Relaxed structures from a DFT study of the solute Ag on the (111) surface of Co (Fm-3m); unreconstructed, with the B step (close-packed, with a triangular microfacet), on the vicinal (332) surface with terraces 11.3 Å wide, one Ag per 7.3 Å of step

They can include metastable forms, forms that only their symmetry keeps from distorting, and reference structures, such as a clean host or a free molecule. Many lattices were held, and may come from another functional.

A slab (1 Ag and 80 Co atoms, net moment 132.8 μB), relaxed in PBEsol with the first 39 atoms held:
81
Lattice="7.3446 0 0 0 11.4832 0 0 0 23.6" pbc="T T F"
Co 1.224 7.307 5.502
Co 3.672 7.307 5.502
Co 6.121 7.307 5.502
Co 0 9.395 5.871
Co 2.448 9.395 5.871
Co 4.896 9.395 5.871
Co 1.224 0 6.24
Co 3.672 0 6.24
Co 6.121 0 6.24
Co 0 2.088 6.609
Co 2.448 2.088 6.609
Co 4.896 2.088 6.609
Co 1.224 4.176 6.978
Co 3.672 4.176 6.978
Co 6.121 4.176 6.978
Co 0 6.264 7.347
Co 2.448 6.264 7.347
Co 4.896 6.264 7.347
Co 1.224 8.351 7.716
Co 3.672 8.351 7.716
Co 6.121 8.351 7.716
Co 0 10.439 8.086
Co 2.448 10.439 8.086
Co 4.896 10.439 8.086
Co 1.224 1.044 8.455
Co 3.672 1.044 8.455
Co 6.121 1.044 8.455
Co 0 3.132 8.824
Co 2.448 3.132 8.824
Co 4.896 3.132 8.824
Co 1.224 5.22 9.193
Co 3.672 5.22 9.193
Co 6.121 5.22 9.193
Co 0 7.307 9.562
Co 2.448 7.307 9.562
Co 4.896 7.307 9.562
Co 1.224 9.395 9.931
Co 3.672 9.395 9.931
Co 6.121 9.395 9.931
Co 0 11.481 10.302
Co 2.436 11.476 10.31
Co 4.909 11.476 10.31
Co 1.223 2.093 10.667
Co 3.672 2.087 10.661
Co 6.122 2.093 10.667
Co 0 4.195 11.047
Co 2.448 4.193 11.047
Co 4.897 4.193 11.047
Co 1.226 6.277 11.416
Co 3.672 6.283 11.419
Co 6.119 6.277 11.416
Co 0 8.347 11.834
Co 2.447 8.359 11.798
Co 4.897 8.359 11.798
Co 3.672 10.447 12.148
Co 1.228 10.444 12.176
Co 6.117 10.444 12.176
Co 0 1.039 12.524
Co 2.449 1.051 12.52
Co 4.895 1.051 12.52
Co 1.223 3.138 12.887
Co 3.672 3.133 12.882
Co 6.122 3.138 12.887
Co 0 5.227 13.287
Co 2.45 5.236 13.29
Co 4.894 5.236 13.29
Co 1.254 7.257 13.598
Co 3.672 7.31 13.587
Co 6.09 7.257 13.598
Co 2.492 9.409 13.947
Co 4.853 9.409 13.947
Co 3.672 0.02 14.309
Co 1.259 0.054 14.327
Co 6.085 0.054 14.327
Ag 0 9.314 14.462
Co 0 2.097 14.675
Co 2.454 2.099 14.674
Co 4.89 2.099 14.674
Co 1.225 4.125 14.999
Co 3.672 4.134 14.994
Co 6.12 4.125 14.999

A slab (1 Ag and 80 Co atoms, net moment 132.8 μB), relaxed in PBEsol with the first 39 atoms held:
81
Lattice="7.3446 0 0 0 11.4832 0 0 0 23.6" pbc="T T F"
Co 1.224 7.307 5.502
Co 3.672 7.307 5.502
Co 6.121 7.307 5.502
Co 0 9.395 5.871
Co 2.448 9.395 5.871
Co 4.896 9.395 5.871
Co 1.224 0 6.24
Co 3.672 0 6.24
Co 6.121 0 6.24
Co 0 2.088 6.609
Co 2.448 2.088 6.609
Co 4.896 2.088 6.609
Co 1.224 4.176 6.978
Co 3.672 4.176 6.978
Co 6.121 4.176 6.978
Co 0 6.264 7.347
Co 2.448 6.264 7.347
Co 4.896 6.264 7.347
Co 1.224 8.351 7.716
Co 3.672 8.351 7.716
Co 6.121 8.351 7.716
Co 0 10.439 8.086
Co 2.448 10.439 8.086
Co 4.896 10.439 8.086
Co 1.224 1.044 8.455
Co 3.672 1.044 8.455
Co 6.121 1.044 8.455
Co 0 3.132 8.824
Co 2.448 3.132 8.824
Co 4.896 3.132 8.824
Co 1.224 5.22 9.193
Co 3.672 5.22 9.193
Co 6.121 5.22 9.193
Co 0 7.307 9.562
Co 2.448 7.307 9.562
Co 4.896 7.307 9.562
Co 1.224 9.395 9.931
Co 3.672 9.395 9.931
Co 6.121 9.395 9.931
Co 0 0.008 10.294
Co 2.448 0.006 10.293
Co 4.896 0.006 10.293
Co 1.225 2.099 10.67
Co 3.672 2.105 10.67
Co 6.12 2.099 10.67
Co 0 4.18 11.027
Co 2.446 4.203 11.077
Co 4.899 4.203 11.077
Co 1.246 6.303 11.407
Co 3.672 6.28 11.443
Co 6.099 6.303 11.407
Co 0 8.36 11.803
Co 2.455 8.373 11.796
Co 4.89 8.373 11.796
Co 3.672 10.446 12.145
Co 1.223 10.444 12.154
Co 6.121 10.444 12.154
Co 0 1.036 12.523
Co 2.447 1.036 12.521
Co 4.897 1.036 12.521
Co 1.247 3.092 12.918
Co 3.672 3.13 12.911
Co 6.097 3.092 12.918
Co 2.504 5.252 13.351
Co 4.841 5.252 13.351
Ag 0 5.304 13.473
Co 1.283 7.431 13.616
Co 3.672 7.356 13.603
Co 6.062 7.431 13.616
Co 0 9.438 13.949
Co 2.458 9.441 13.949
Co 4.887 9.441 13.949
Co 1.221 0 14.319
Co 6.124 0 14.319
Co 3.672 11.476 14.315
Co 0 2.047 14.697
Co 2.461 2.024 14.699
Co 4.884 2.024 14.699
Co 3.672 4.04 15.048
Co 1.316 3.984 15.121
Co 6.028 3.984 15.121

A slab (1 Ag and 80 Co atoms, net moment 132.8 μB), relaxed in PBEsol with the first 39 atoms held:
81
Lattice="7.3446 0 0 0 11.4832 0 0 0 23.6" pbc="T T F"
Co 1.224 7.307 5.502
Co 3.672 7.307 5.502
Co 6.121 7.307 5.502
Co 0 9.395 5.871
Co 2.448 9.395 5.871
Co 4.896 9.395 5.871
Co 1.224 0 6.24
Co 3.672 0 6.24
Co 6.121 0 6.24
Co 0 2.088 6.609
Co 2.448 2.088 6.609
Co 4.896 2.088 6.609
Co 1.224 4.176 6.978
Co 3.672 4.176 6.978
Co 6.121 4.176 6.978
Co 0 6.264 7.347
Co 2.448 6.264 7.347
Co 4.896 6.264 7.347
Co 1.224 8.351 7.716
Co 3.672 8.351 7.716
Co 6.121 8.351 7.716
Co 0 10.439 8.086
Co 2.448 10.439 8.086
Co 4.896 10.439 8.086
Co 1.224 1.044 8.455
Co 3.672 1.044 8.455
Co 6.121 1.044 8.455
Co 0 3.132 8.824
Co 2.448 3.132 8.824
Co 4.896 3.132 8.824
Co 1.224 5.22 9.193
Co 3.672 5.22 9.193
Co 6.121 5.22 9.193
Co 0 7.307 9.562
Co 2.448 7.307 9.562
Co 4.896 7.307 9.562
Co 1.224 9.395 9.931
Co 3.672 9.395 9.931
Co 6.121 9.395 9.931
Co 0.002 0.007 10.298
Co 2.446 0.007 10.298
Co 4.896 0.002 10.293
Co 1.224 2.115 10.702
Co 3.672 2.093 10.665
Co 6.121 2.093 10.665
Co 0 4.199 11.059
Co 2.449 4.199 11.059
Co 4.896 4.192 11.053
Co 1.224 6.287 11.42
Co 3.667 6.279 11.436
Co 6.126 6.279 11.436
Co 0 8.356 11.813
Co 2.449 8.356 11.813
Co 4.896 8.354 11.807
Co 1.224 10.438 12.161
Co 3.671 10.438 12.161
Co 6.122 10.438 12.161
Co 2.451 1.039 12.533
Co 4.896 1.036 12.519
Co 7.342 1.039 12.533
Co 1.224 3.141 12.929
Co 3.667 3.128 12.88
Co 6.126 3.128 12.88
Co 2.464 5.257 13.274
Co 4.896 5.255 13.271
Co 7.329 5.257 13.274
Co 1.224 7.313 13.611
Co 3.673 7.327 13.614
Co 6.119 7.327 13.614
Co 0.004 9.408 13.955
Co 2.444 9.408 13.955
Co 4.896 9.407 13.953
Co 1.224 11.476 14.318
Co 3.671 11.48 14.315
Co 6.122 11.48 14.315
Co 4.896 2.05 14.655
Co 2.454 2.06 14.695
Co 7.339 2.06 14.695
Co 3.74 4.101 14.972
Co 6.053 4.101 14.972
Ag 1.224 4.319 15.395

A slab (1 Ag and 81 Co atoms, net moment 134.6 μB), relaxed in PBEsol with the first 39 atoms held:
82
Lattice="7.3446 0 0 0 11.4832 0 0 0 23.6" pbc="T T F"
Co 1.224 7.307 5.502
Co 3.672 7.307 5.502
Co 6.121 7.307 5.502
Co 0 9.395 5.871
Co 2.448 9.395 5.871
Co 4.896 9.395 5.871
Co 1.224 0 6.24
Co 3.672 0 6.24
Co 6.121 0 6.24
Co 0 2.088 6.609
Co 2.448 2.088 6.609
Co 4.896 2.088 6.609
Co 1.224 4.176 6.978
Co 3.672 4.176 6.978
Co 6.121 4.176 6.978
Co 0 6.264 7.347
Co 2.448 6.264 7.347
Co 4.896 6.264 7.347
Co 1.224 8.351 7.716
Co 3.672 8.351 7.716
Co 6.121 8.351 7.716
Co 0 10.439 8.086
Co 2.448 10.439 8.086
Co 4.896 10.439 8.086
Co 1.224 1.044 8.455
Co 3.672 1.044 8.455
Co 6.121 1.044 8.455
Co 0 3.132 8.824
Co 2.448 3.132 8.824
Co 4.896 3.132 8.824
Co 1.224 5.22 9.193
Co 3.672 5.22 9.193
Co 6.121 5.22 9.193
Co 0 7.307 9.562
Co 2.448 7.307 9.562
Co 4.896 7.307 9.562
Co 1.224 9.395 9.931
Co 3.672 9.395 9.931
Co 6.121 9.395 9.931
Co 0.001 0.003 10.299
Co 2.448 0.003 10.3
Co 4.896 0.003 10.299
Co 1.224 2.097 10.67
Co 3.672 2.097 10.67
Co 6.121 2.097 10.669
Co 0 4.201 11.059
Co 2.448 4.201 11.062
Co 4.897 4.201 11.059
Co 1.222 6.281 11.421
Co 3.675 6.281 11.421
Co 6.121 6.282 11.432
Co 2.448 8.366 11.8
Co 4.902 8.365 11.8
Co 7.339 8.365 11.8
Co 1.227 10.439 12.171
Co 3.67 10.439 12.171
Co 6.121 10.444 12.165
Co 0 1.038 12.527
Co 2.448 1.039 12.529
Co 4.896 1.038 12.527
Co 1.222 3.133 12.895
Co 3.674 3.133 12.895
Co 6.121 3.135 12.896
Co 2.448 5.239 13.288
Co 4.897 5.247 13.308
Co 7.344 5.247 13.308
Co 1.204 7.348 13.583
Co 3.692 7.348 13.583
Co 6.121 7.33 13.604
Co 2.448 9.396 13.976
Co 4.899 9.413 13.958
Co 7.342 9.413 13.958
Co 6.121 0.002 14.321
Co 1.226 11.482 14.322
Co 3.671 11.482 14.322
Co 0 2.066 14.68
Co 2.448 2.068 14.681
Co 4.896 2.066 14.68
Co 1.218 4.105 15.014
Co 3.678 4.105 15.014
Co 6.121 4.104 15.005
Ag 2.448 6.384 15.655

A slab (1 Ag and 81 Co atoms, net moment 134.8 μB), relaxed in PBEsol with the first 39 atoms held:
82
Lattice="7.3446 0 0 0 11.4832 0 0 0 23.6" pbc="T T F"
Co 1.224 7.307 5.502
Co 3.672 7.307 5.502
Co 6.121 7.307 5.502
Co 0 9.395 5.871
Co 2.448 9.395 5.871
Co 4.896 9.395 5.871
Co 1.224 0 6.24
Co 3.672 0 6.24
Co 6.121 0 6.24
Co 0 2.088 6.609
Co 2.448 2.088 6.609
Co 4.896 2.088 6.609
Co 1.224 4.176 6.978
Co 3.672 4.176 6.978
Co 6.121 4.176 6.978
Co 0 6.264 7.347
Co 2.448 6.264 7.347
Co 4.896 6.264 7.347
Co 1.224 8.351 7.716
Co 3.672 8.351 7.716
Co 6.121 8.351 7.716
Co 0 10.439 8.086
Co 2.448 10.439 8.086
Co 4.896 10.439 8.086
Co 1.224 1.044 8.455
Co 3.672 1.044 8.455
Co 6.121 1.044 8.455
Co 0 3.132 8.824
Co 2.448 3.132 8.824
Co 4.896 3.132 8.824
Co 1.224 5.22 9.193
Co 3.672 5.22 9.193
Co 6.121 5.22 9.193
Co 0 7.307 9.562
Co 2.448 7.307 9.562
Co 4.896 7.307 9.562
Co 1.224 9.395 9.931
Co 3.672 9.395 9.931
Co 6.121 9.395 9.931
Co 0 0.003 10.3
Co 2.449 0.003 10.3
Co 4.896 0.005 10.298
Co 1.224 2.097 10.669
Co 3.674 2.096 10.67
Co 6.119 2.096 10.67
Co 0 4.2 11.057
Co 2.448 4.2 11.057
Co 4.896 4.198 11.057
Co 1.224 6.281 11.441
Co 3.672 6.28 11.431
Co 6.12 6.28 11.431
Co -0.001 8.353 11.805
Co 2.449 8.353 11.805
Co 4.896 8.355 11.809
Co 1.224 10.44 12.159
Co 3.677 10.442 12.16
Co 6.116 10.442 12.16
Co 2.451 1.04 12.526
Co 4.896 1.034 12.541
Co 7.342 1.04 12.526
Co 1.224 3.136 12.895
Co 3.673 3.136 12.896
Co 6.12 3.136 12.896
Co 0 5.249 13.303
Co 2.448 5.249 13.303
Co 4.896 5.245 13.301
Co 1.224 7.327 13.633
Co 3.673 7.319 13.61
Co 6.12 7.319 13.61
Co 2.468 9.401 13.946
Co 7.325 9.401 13.946
Co 4.896 9.406 13.953
Co 1.224 0.02 14.317
Co 3.669 11.479 14.336
Co 6.124 11.479 14.336
Co 2.449 2.074 14.681
Co 4.896 2.071 14.683
Co 7.344 2.074 14.681
Co 1.224 4.114 14.996
Co 3.673 4.114 14.997
Co 6.12 4.114 14.997
Ag 1.224 9.727 16.156

A slab (1 Ag and 81 Co atoms, net moment 134.7 μB), relaxed in PBEsol with the first 39 atoms held:
82
Lattice="7.3446 0 0 0 11.4832 0 0 0 23.6" pbc="T T F"
Co 1.224 7.307 5.502
Co 3.672 7.307 5.502
Co 6.121 7.307 5.502
Co 0 9.395 5.871
Co 2.448 9.395 5.871
Co 4.896 9.395 5.871
Co 1.224 0 6.24
Co 3.672 0 6.24
Co 6.121 0 6.24
Co 0 2.088 6.609
Co 2.448 2.088 6.609
Co 4.896 2.088 6.609
Co 1.224 4.176 6.978
Co 3.672 4.176 6.978
Co 6.121 4.176 6.978
Co 0 6.264 7.347
Co 2.448 6.264 7.347
Co 4.896 6.264 7.347
Co 1.224 8.351 7.716
Co 3.672 8.351 7.716
Co 6.121 8.351 7.716
Co 0 10.439 8.086
Co 2.448 10.439 8.086
Co 4.896 10.439 8.086
Co 1.224 1.044 8.455
Co 3.672 1.044 8.455
Co 6.121 1.044 8.455
Co 0 3.132 8.824
Co 2.448 3.132 8.824
Co 4.896 3.132 8.824
Co 1.224 5.22 9.193
Co 3.672 5.22 9.193
Co 6.121 5.22 9.193
Co 0 7.307 9.562
Co 2.448 7.307 9.562
Co 4.896 7.307 9.562
Co 1.224 9.395 9.931
Co 3.672 9.395 9.931
Co 6.121 9.395 9.931
Co 0 0.003 10.301
Co 2.45 0.003 10.3
Co 4.895 0.003 10.3
Co 1.224 2.097 10.668
Co 3.672 2.098 10.667
Co 6.12 2.097 10.668
Co 0 4.2 11.057
Co 2.447 4.199 11.057
Co 4.897 4.199 11.057
Co 1.224 6.28 11.432
Co 3.672 6.281 11.433
Co 6.12 6.28 11.432
Co 0 8.353 11.802
Co 2.449 8.356 11.814
Co 4.896 8.356 11.814
Co 1.227 10.438 12.159
Co 3.672 10.434 12.173
Co 6.117 10.438 12.159
Co 0 1.043 12.525
Co 2.451 1.041 12.523
Co 4.894 1.041 12.523
Co 1.222 3.135 12.898
Co 3.672 3.136 12.897
Co 6.122 3.135 12.898
Co 0 5.248 13.303
Co 2.449 5.248 13.302
Co 4.896 5.248 13.302
Co 1.224 7.318 13.612
Co 3.672 7.324 13.615
Co 6.121 7.318 13.612
Co 0 9.39 13.945
Co 2.44 9.407 13.971
Co 4.904 9.407 13.971
Co 1.24 0.008 14.315
Co 3.672 0.001 14.322
Co 6.105 0.008 14.315
Co 0 2.059 14.697
Co 2.45 2.072 14.681
Co 4.894 2.072 14.681
Co 1.224 4.111 14.996
Co 3.672 4.115 14.997
Co 6.121 4.111 14.996
Ag 0 10.433 16.288
